First-principles data

Crystal  Case  Method  Remark  Result
2H-MoSe<sub>2</sub> (P63/mmc) substitutionally doped with phosphorus to 5.0×10²⁰ cm⁻³ (1.56% of the selenium sites)  layered crystal in bulk form, neutral dopant superlattice, r2SCAN+rVV10 cell parameters of the undoped host, SOC excluded  r2SCAN on r2SCAN+rVV10 geometries  not checked against measurements  M<sub>tot</sub> per dopant 0.15 Bohr magnetons; magnetisation projected onto the P atom 0.02 Bohr magnetons; magnetic moment on the atoms neighboring P 0.04 Bohr magnetons
2H-MoS<sub>2</sub> (P63/mmc) substitutionally doped with bromine to 3.7×10²⁰ cm⁻³ (1% of the sulfur sites)  3D bulk layered phase, charge-neutral ordered dopants, undoped r2SCAN+rVV10 cell, dopant site with only a mirror plane (m), no spin-orbit  TASK on r2SCAN+rVV10 geometries  not checked against measurements; another form is close in energy, and other methods may prefer it  M<sub>tot</sub> per dopant 1 Bohr magnetons; magnetisation projected onto the Br atom 0.06 Bohr magnetons; magnetic moment on the atoms neighboring Br 0.93 Bohr magnetons
crystalline Si<sub>3</sub>Ge (P-4m2) with 3.8×10²⁰ cm⁻³ of N impurities at 1.04% Si-site occupancy  ordered alloy, periodic charge-neutral dopants, site bordering 4 Si, lattice of the undoped alloy from r2SCAN, site point group m, no spin-orbit coupling  r2SCAN  not checked against measurements; another form is close in energy, and other methods may prefer it  M<sub>tot</sub> per dopant 1 Bohr magnetons; magnetisation projected onto the N atom 0.06 Bohr magnetons; magnetic moment on the atoms neighboring N 0.24 Bohr magnetons
As_S-doped HfS<sub>2</sub> (P-3m1) at 1.04% site fraction, 3.1×10²⁰ As/cm³  layered crystal in bulk form, neutral dopant superlattice, r2SCAN+rVV10 cell parameters of the undoped host, SOC excluded  r2SCAN on r2SCAN+rVV10 geometries  not checked against measurements  M<sub>tot</sub> per dopant 1 Bohr magnetons; magnetisation projected onto the As atom 0.28 Bohr magnetons; magnetic moment on the atoms neighboring As 0.05 Bohr magnetons
bulk AlN (P63mc) in which tellurium occupies 6.25% of the nitrogen positions (impurity density 3.0×10²¹ cm⁻³)  periodic dopants in charge state q = 0, undoped lattice parameters from r2SCAN, w/o SOC  HSE06 on r2SCAN geometries  not checked against measurements; the structure may be peculiar to so small a cell  M<sub>tot</sub> per dopant 1 Bohr magnetons; magnetisation projected onto the Te atom 0.00 Bohr magnetons; magnetic moment on the atoms neighboring Te 0.24 Bohr magnetons
β-Ga<sub>2</sub>O<sub>3</sub> (C2/m) with substitutional Se_Ga at a concentration of 1.6×10²¹ cm⁻³ (4.17% of Ga sites)  ordered neutral dopants, site CN = 4 (O neighbors), undoped-host lattice (r2SCAN), site sym. m, w/o SOC  TASK on r2SCAN geometries  not checked against measurements; another form is close in energy, and other methods may prefer it  M<sub>tot</sub> per dopant 1 Bohr magnetons; magnetisation projected onto the Se atom 0.47 Bohr magnetons; magnetic moment on the atoms neighboring Se 0.30 Bohr magnetons
α-Ga<sub>2</sub>O<sub>3</sub>:Mo (R-3c) with Mo_Ga on 3.12% of Ga sites, 1.3×10²¹ cm⁻³  periodic dopants in charge state q = 0, undoped lattice parameters from r2SCAN, w/o SOC  r2SCAN  not checked against measurements  M<sub>tot</sub> per dopant 3 Bohr magnetons; magnetisation projected onto the Mo atom 2.48 Bohr magnetons; magnetic moment on the atoms neighboring Mo 0.13 Bohr magnetons